Simulation summary

| Formula | Space group | Case | Functional | Remark | ΔE_f [eV atom⁻¹] | experiment |
|---|---|---|---|---|---|---|
| PdAl | Pnma, No. 62 | - | r2SCAN | - | -0.82 | PdAl (phase not stated): formation enthalpy -180 kJ/mol |
| HgSnSe | Cmme, No. 67 | - | HSE06 | doubtful: it includes the strain energy of another functional's geometry | -0.25 | - |
| Mg2Pt2AlGa | P-3m1, No. 164 | SL with (m, n) = (2, 2) | r2SCAN | - | -0.80 | - |
| RuBi | Pnma, No. 62 | - | SevenNet-0 (machine-learned potential) | - | 0.24 | - |
| KNaNbCl2Br4 | C2/m, No. 12 | SL with (m, n) = (2, 2) | PBEsol | - | -1.42 | - |
| SrCaAg2AsP | P3m1 | 1 + 1 superlattice | r2SCAN | - | -0.88 | - |
| MgZn3Hg2S2Se4 | Cm, No. 8 | - | HSE06 | - | -0.77 | - |
| V2IrRh | Cmmm, No. 65 | SL with (m, n) = (1, 1) | HSE06 | - | -0.66 | - |
| RbHTe | P2_1/m, No. 11 | - | HSE06 | - | -0.60 | - |
| LaFe2Sn2 | I4/mmm, No. 139 | - | SevenNet-l3i5 (machine-learned potential) | - | -0.21 | - |
| CuAgAs2S2 | Pmc2_1, No. 26 | SL with (m, n) = (1, 1) | HSE06 | doubtful: it includes the strain energy of another functional's geometry | -0.18 | - |
| TaMnFe | Imma, No. 74 | - | PBEsol | - | -0.26 | - |
| anti-CdI2-type dititanium oxide | - | - | r2SCAN | - | -2.01 | - |
| HfZrIr3Ni3 | Pmmm | 2 + 2 superlattice | r2SCAN | - | -0.65 | - |
| Sc2TaNbN4 | R3m, No. 160 | SL with (m, n) = (2, 2) | PBEsol | - | -1.74 | - |
| RhAuIn4 | P4/mmm, No. 123 | - | LDA | doubtful: it includes the strain energy of another functional's geometry | -0.29 | - |
| LaNi2In | Pmma, No. 51 | - | PET-OMat-S (machine-learned potential) | - | -0.43 | - |
| Ta5VPdAu | Pm | 2 + 2 superlattice | r2SCAN | - | -0.11 | - |
| Rb2Pb2AsBi | P3m1, No. 156 | - | r2SCAN | - | -0.41 | - |
| Sr2SiGeO6 | P4/mmm, No. 123 | SL with (m, n) = (1, 1) | RPA@r2SCAN | - | -2.77 | - |
| Hf2Sn | I4/mcm, No. 140 | - | MS-B86bl | doubtful: it includes the strain energy of another functional's geometry | -0.35 | - |
| Ca2CdZnSe4 | Pmm2, No. 25 | - | SOGGA | - | -1.05 | - |
| GePoS | P21/m | - | rev-vdW-DF2 | - | -0.08 | - |
| Sc3AsS2 | Immm | - | PBEsol | - | -1.81 | - |